First-principles data

## Bi₂O₂Se (bismuth oxyselenide) in C2/c
HSE06 + spin-orbit coupling results
ratio of electrical conductivity to relaxation time at 900 K without doping: 0.0026 ×10¹⁸ per Ω m s

## MgHgSeS in R3m
HSE06 + spin-orbit coupling results
ratio of a-axis electrical conductivity to relaxation time at 600 K without doping: 7.8e-05 ×10¹⁸ per Ω m s
ratio of a-axis electrical conductivity to relaxation time at 900 K without doping: 0.0054 ×10¹⁸ per Ω m s
ratio of c-axis electrical conductivity to relaxation time at 600 K without doping: 4.3e-05 ×10¹⁸ per Ω m s
ratio of c-axis electrical conductivity to relaxation time at 900 K without doping: 0.0032 ×10¹⁸ per Ω m s

## Hg₃SeS₂ in Cmc2₁
r2SCAN + spin-orbit coupling results
remark: The undoped crystal's own electrons and holes change the coefficient by 10 μV/K or more up to 10¹⁹ per cm³ at 300 K, up to 10²⁰ at 600 K and up to 10²⁰ at 900 K, and the second set's often at heavier doping and lower temperature too. Those values, of which some even have their sign reversed, hang on the gap, and on giving electrons and holes the same relaxation time. r2SCAN can close a real gap. HSE06 gives these bands a gap of 0.23 eV
ratio of c-axis electrical conductivity to relaxation time at 300 K without doping: 0.67 ×10¹⁸ per Ω m s
ratio of c-axis electrical conductivity to relaxation time at 600 K without doping: 1.8 ×10¹⁸ per Ω m s
ratio of c-axis electrical conductivity to relaxation time at 900 K without doping: 3.4 ×10¹⁸ per Ω m s

## K₂SiP₂ in Ibam
r2SCAN + spin-orbit coupling results
ratio of a-axis electrical conductivity to relaxation time at 900 K without doping: 0.00044 ×10¹⁸ per Ω m s
b-axis electrical conductivity per relaxation time σ/τ of the undoped material at 900 K: 0.00027 ×10¹⁸ per Ω m s
ratio of c-axis electrical conductivity to relaxation time at 900 K without doping: 0.0017 ×10¹⁸ per Ω m s